Computed values

Q: What does PBE give for PrRhNiGe9 (C2/c)?
A: The ΔE_f is -0.1 eV atom⁻¹.

Q: What does MACE-MPA-0 (machine-learned potential) give for tetragonal PbAl2SnO6 (I-42m)?
A: The ΔE_f is -2.1 eV atom⁻¹.

Task: estimate the SevenNet-0 (machine-learned potential) result for orthorhombic ordered Ge0.3Si0.7 (Imm2).
Answer: ΔE_f 0.0 eV atom⁻¹

Q: What does MACE-MPA-0 (machine-learned potential) give for tetragonal HfTi2CN2 (I4mm)?
A: The ΔE_f is -1.6 eV atom⁻¹.

Q: What does PBE give for ZrCoP (F-43m)?
A: The ΔE_f is -1.0 eV atom⁻¹.

Q: What does PW91 give for monoclinic ordered LiTa0.5Nb0.5O3 (C2/c) (remark: doubtful: it includes the strain energy of another functional's geometry)?
A: The ΔE_f is -2.7 eV atom⁻¹.

Task: estimate the PET-OMat-S (machine-learned potential) result for monoclinic Ti3VB4 (Pm).
Answer: ΔE_f -0.8 eV atom⁻¹

Q: What does PET-OMat-S (machine-learned potential) give for trigonal Sn4Pb4C5Ge3 (P3m1) (remark: doubtful: it includes the strain energy of another functional's geometry)?
A: The ΔE_f is 0.9 eV atom⁻¹.